First-principles data

crystal, space group, theory, static refractive index n(0), electronic dielectric constant, index of refraction n for 589 nm light, long-wavelength refractive-index anisotropy, optical anisotropy Δn (589 nm), Abbe number (νd), experimental value
NaAcP₂S₆, "P1̄, no. 2", r2SCAN shifted to the HSE06 gap, 2.19, 4.78, 2.27, 0.154, 0.167, 20, -
rhombohedral alite (Ca₃SiO₅), -, r2SCAN shifted to the HSE06 gap, 1.73, 2.98, 1.75, 0.017, 0.017, 50, "refractive index 1.723 (hatrurite, at 589 nm, in the basal plane), size of the birefringence 0.006 (hatrurite, at 589 nm, approximate value, natural mineral)"